Computed values

Q: What does ωB97M-V//ωB97X-D3(BJ) give for removal of one neutral chlorine atom from gaseous NiCl(OH)⁻ to leave Ni(OH)⁻ (remark: not checked against measurements; a ground state's spin is unsure)?
A: The dissociation energy at 0 K is 5.46 eV.

Task: estimate the ωB97M-V//ωB97X-D3(BJ) result for the gas-phase dissociation Ir(acac)(C4H6)⁺ → Ir(acac)⁺ + 1,3-C4H6 (acac: acetylacetonato, ligand: butadiene) (remark: not checked against measurements; includes a large, rough spin-orbit shift).
Answer: dissociation energy at 0 K 3.90 eV

Q: What does ωB97M-V//ωB97X-D3(BJ) give for the gas-phase dissociation GeH(vinyl)⁺ (rearranged) → GeH + C2H3⁺ (remark: not checked against measurements)?
A: The dissociation energy at 0 K is 4.33 eV.

Q: What does ωB97M-V//ωB97X-D3(BJ) give for the gas-phase dissociation HfCp2(OH)2⁺ → HfCp(OH)2⁺ + Cp (remark: not checked against measurements)?
A: The dissociation energy at 0 K is 1.77 eV.

Q: What does ωB97M-V//ωB97X-D3(BJ) give for the gas-phase dissociation Hf(NEt2)⁺ → Hf⁺ + NEt2 (remark: not checked against measurements; spin-contaminated; an atom's spin-orbit lowering may be too small)?
A: The dissociation energy at 0 K is 4.52 eV.

Task: estimate the ωB97M-V//ωB97X-D3(BJ) result for the gas-phase dissociation Al(NH2)⁺ → Al⁺ + NH2 (remark: not checked against measurements).
Answer: dissociation energy at 0 K 1.61 eV

Q: What does ωB97M-V//ωB97X-D3(BJ) give for O loss from OsO3F2⁺ to give OsO2F2⁺ in the gas phase (remark: not checked against measurements; the double hybrid and the other functionals disagree)?
A: The dissociation energy at 0 K is 1.44 eV.

Task: estimate the ωB97M-V//ωB97X-D3(BJ) result for the gas-phase dissociation TiF4(NMe3)⁺ (in loosely held pieces) → TiF4 + NMe3⁺ (remark: not checked against measurements).
Answer: dissociation energy at 0 K 0.16 eV